Calculated properties

formula & space group & system & functional & result \\
\hline
BaMnGe & P4/nmm, #129 & - & PBEsol+DMFT & highest long-lived on-site d-electron moment in the paramagnetic (PM) phase 3.549 μ_B; largest instantaneous d-electron local moment 3.695 μ_B \\
Zr2VAl3 & R-3m & +1.2% uniaxial strain along [0001] & PBEsol+DMFT & highest long-lived on-site d-electron moment in the paramagnetic (PM) phase 0.966 μ_B; largest instantaneous d-electron local moment 2.157 μ_B; mass enhancement m*/m 1.469 \\
Co3InN & Pm-3m & - & PBEsol+DMFT & highest long-lived on-site d-electron moment in the paramagnetic (PM) phase 0.546 μ_B; largest instantaneous d-electron local moment 1.495 μ_B; mass enhancement m*/m 2.134 \\
ZrRhAl$_{2}$ & Cmcm, #63 & - & PBEsol+DMFT & highest long-lived on-site d-electron moment in the paramagnetic (PM) phase 0.034 μ_B; largest instantaneous d-electron local moment 1.147 μ_B; mass enhancement m*/m 1.018 \\
WNbRuCu & P2/m & - & PBEsol+DMFT & highest long-lived on-site d-electron moment in the paramagnetic (PM) phase 0.091 μ_B; largest instantaneous d-electron local moment 1.718 μ_B; mass enhancement m*/m 1.084 \\
SrNi & P6$_{3}$/mmc, #194 & - & PBEsol+DMFT & highest long-lived on-site d-electron moment in the paramagnetic (PM) phase 0.149 μ_B; largest instantaneous d-electron local moment 0.898 μ_B; mass enhancement m*/m 1.452 \\
Ti$_{2}$Al$_{3}$ & Fdd2, #43 & - & PBEsol+DMFT & highest long-lived on-site d-electron moment in the paramagnetic (PM) phase 0.154 μ_B; largest instantaneous d-electron local moment 1.669 μ_B; mass enhancement m*/m 1.177 \\
Ni2GaSi & P63/mmc & - & PBEsol+DMFT & highest long-lived on-site d-electron moment in the paramagnetic (PM) phase 0.018 μ_B; largest instantaneous d-electron local moment 0.962 μ_B; mass enhancement m*/m 1.164 \\